Relaxed structures from a DFT study of the step Ni(CO)4 → Ni(CO)3* + CO* on bare Ru(0001)

They can include metastable forms, forms that only their symmetry keeps from distorting, and reference structures, such as a clean host or a free molecule. Many lattices were held, and may come from another functional. Learned potentials proposed many of the starting structures, and made any amorphous part.

A slab (4 C, 1 Ni, 4 O and 64 Ru atoms), relaxed in r2SCAN+rVV10 with the first 32 atoms held:
73
Lattice="10.788 0 0 -5.394 9.3427 0 0 0 20" pbc="T T F"
Ru 0 1.557 4.75
Ru 2.697 1.557 4.75
Ru 5.394 1.557 4.75
Ru 8.091 1.557 4.75
Ru -1.348 3.893 4.75
Ru 1.348 3.893 4.75
Ru 4.045 3.893 4.75
Ru 6.743 3.893 4.75
Ru -2.697 6.228 4.75
Ru 0 6.228 4.75
Ru 2.697 6.228 4.75
Ru 5.394 6.228 4.75
Ru -4.045 8.564 4.75
Ru -1.348 8.564 4.75
Ru 1.348 8.564 4.75
Ru 4.045 8.564 4.75
Ru 1.348 0.779 6.876
Ru 4.045 0.779 6.876
Ru 6.743 0.779 6.876
Ru 9.44 0.779 6.876
Ru 0 3.114 6.876
Ru 2.697 3.114 6.876
Ru 5.394 3.114 6.876
Ru 8.091 3.114 6.876
Ru -1.348 5.45 6.876
Ru 1.348 5.45 6.876
Ru 4.045 5.45 6.876
Ru 6.743 5.45 6.876
Ru -2.697 7.786 6.876
Ru 0 7.786 6.876
Ru 2.697 7.786 6.876
Ru 5.394 7.786 6.876
Ru 0.015 1.557 9.002
Ru 2.705 1.554 8.996
Ru 5.397 1.551 8.995
Ru 8.096 1.554 9.002
Ru -1.339 3.877 8.992
Ru 1.358 3.894 8.985
Ru 4.061 3.881 8.971
Ru 6.758 3.895 8.991
Ru -2.693 6.227 8.991
Ru 0.013 6.224 8.993
Ru 2.703 6.215 8.997
Ru 5.4 6.224 9.006
Ru -1.34 8.549 9.008
Ru -4.039 8.564 9.027
Ru 1.36 8.563 9.016
Ru 4.053 8.552 8.996
Ru 4.055 0.744 11.048
Ru 1.339 0.755 11.048
Ru 6.739 0.788 11.04
Ru 9.442 0.779 11.047
Ru -0.015 3.1 11.04
Ru 5.462 3.082 11.047
Ru 8.081 3.09 11.041
Ru 1.345 5.47 11.041
Ru 6.755 5.457 11.043
Ru -2.706 7.795 11.048
Ru 0.025 7.795 11.045
Ru 2.68 7.798 11.045
Ru 5.417 7.811 11.049
Ru 2.646 3.077 11.192
Ru -1.343 5.442 11.179
Ru 4.051 5.519 11.182
Ni 4.266 3.799 13.041
C 2.421 2.806 13.083
C -1.364 5.434 13.064
C 4.189 5.87 13.075
O 1.988 2.532 14.131
O 4.211 6.405 14.112
O -1.377 5.424 14.215
C 5.366 3.17 14.26
O 6.139 2.736 14.981

A slab (4 C, 1 Ni, 4 O and 64 Ru atoms), relaxed in rev-vdW-DF2 with the first 32 atoms held:
73
Lattice="10.788 0 0 -5.394 9.3427 0 0 0 20" pbc="T T F"
Ru 0 1.557 4.75
Ru 2.697 1.557 4.75
Ru 5.394 1.557 4.75
Ru 8.091 1.557 4.75
Ru -1.348 3.893 4.75
Ru 1.348 3.893 4.75
Ru 4.045 3.893 4.75
Ru 6.743 3.893 4.75
Ru -2.697 6.228 4.75
Ru 0 6.228 4.75
Ru 2.697 6.228 4.75
Ru 5.394 6.228 4.75
Ru -4.045 8.564 4.75
Ru -1.348 8.564 4.75
Ru 1.348 8.564 4.75
Ru 4.045 8.564 4.75
Ru 1.348 0.779 6.876
Ru 4.045 0.779 6.876
Ru 6.743 0.779 6.876
Ru 9.44 0.779 6.876
Ru 0 3.114 6.876
Ru 2.697 3.114 6.876
Ru 5.394 3.114 6.876
Ru 8.091 3.114 6.876
Ru -1.348 5.45 6.876
Ru 1.348 5.45 6.876
Ru 4.045 5.45 6.876
Ru 6.743 5.45 6.876
Ru -2.697 7.786 6.876
Ru 0 7.786 6.876
Ru 2.697 7.786 6.876
Ru 5.394 7.786 6.876
Ru 0.012 1.558 9.007
Ru 2.705 1.554 9.004
Ru 5.395 1.552 9.001
Ru 8.096 1.554 9.01
Ru -1.339 3.878 8.998
Ru 1.356 3.895 8.99
Ru 4.061 3.88 8.978
Ru 6.754 3.895 8.996
Ru -2.697 6.227 8.995
Ru 0.014 6.224 8.999
Ru 2.701 6.216 9.003
Ru 5.399 6.223 9.013
Ru -4.041 8.563 9.032
Ru -1.341 8.552 9.011
Ru 1.359 8.562 9.021
Ru 4.052 8.554 9
Ru 4.055 0.746 11.065
Ru 1.338 0.756 11.062
Ru 6.739 0.787 11.057
Ru 9.441 0.778 11.065
Ru -0.015 3.1 11.056
Ru 5.457 3.083 11.063
Ru 8.08 3.092 11.057
Ru 1.344 5.469 11.059
Ru 6.752 5.454 11.061
Ru -2.706 7.795 11.063
Ru 0.023 7.796 11.062
Ru 2.68 7.798 11.061
Ru 5.414 7.809 11.065
Ru 2.649 3.079 11.195
Ru -1.345 5.442 11.181
Ru 4.05 5.507 11.19
C 2.41 2.806 13.107
Ni 4.231 3.793 13.085
C -1.357 5.433 13.076
C 4.18 5.857 13.102
O 1.924 2.509 14.135
O 4.199 6.436 14.125
O -1.363 5.424 14.236
C 5.275 3.207 14.396
O 6.018 2.797 15.172

A slab (4 C, 1 Ni, 4 O and 64 Ru atoms), relaxed in PBEsol with the first 32 atoms held:
73
Lattice="10.788 0 0 -5.394 9.3427 0 0 0 20" pbc="T T F"
Ru 0 1.557 4.75
Ru 2.697 1.557 4.75
Ru 5.394 1.557 4.75
Ru 8.091 1.557 4.75
Ru -1.348 3.893 4.75
Ru 1.348 3.893 4.75
Ru 4.045 3.893 4.75
Ru 6.743 3.893 4.75
Ru -2.697 6.228 4.75
Ru 0 6.228 4.75
Ru 2.697 6.228 4.75
Ru 5.394 6.228 4.75
Ru -4.045 8.564 4.75
Ru -1.348 8.564 4.75
Ru 1.348 8.564 4.75
Ru 4.045 8.564 4.75
Ru 1.348 0.779 6.876
Ru 4.045 0.779 6.876
Ru 6.743 0.779 6.876
Ru 9.44 0.779 6.876
Ru 0 3.114 6.876
Ru 2.697 3.114 6.876
Ru 5.394 3.114 6.876
Ru 8.091 3.114 6.876
Ru -1.348 5.45 6.876
Ru 1.348 5.45 6.876
Ru 4.045 5.45 6.876
Ru 6.743 5.45 6.876
Ru -2.697 7.786 6.876
Ru 0 7.786 6.876
Ru 2.697 7.786 6.876
Ru 5.394 7.786 6.876
Ru 0.012 1.557 8.983
Ru 2.705 1.553 8.98
Ru 5.396 1.553 8.978
Ru 8.097 1.554 8.983
Ru -1.338 3.875 8.973
Ru 1.354 3.896 8.967
Ru 4.062 3.88 8.954
Ru 6.755 3.894 8.973
Ru -2.697 6.228 8.971
Ru 0.015 6.225 8.974
Ru 2.701 6.216 8.979
Ru 5.401 6.224 8.987
Ru -4.04 8.563 9.005
Ru -1.34 8.551 8.987
Ru 1.359 8.562 8.994
Ru 4.052 8.553 8.978
Ru 4.056 0.745 11.015
Ru 1.339 0.755 11.012
Ru 6.739 0.787 11.005
Ru 9.443 0.778 11.011
Ru -0.014 3.098 11.008
Ru 5.465 3.08 11.019
Ru 8.079 3.092 11.007
Ru 1.345 5.47 11.01
Ru 6.754 5.453 11.012
Ru -2.706 7.796 11.012
Ru 0.025 7.797 11.01
Ru 2.68 7.797 11.011
Ru 5.414 7.808 11.014
Ru 2.646 3.076 11.131
Ru -1.344 5.442 11.119
Ru 4.052 5.51 11.128
C 2.455 2.761 13.035
Ni 4.196 3.806 12.998
C -1.348 5.458 13
C 4.206 5.838 13.033
O 1.974 2.409 14.048
O 4.249 6.428 14.048
O -1.348 5.466 14.159
C 5.168 3.253 14.354
O 5.852 2.862 15.191
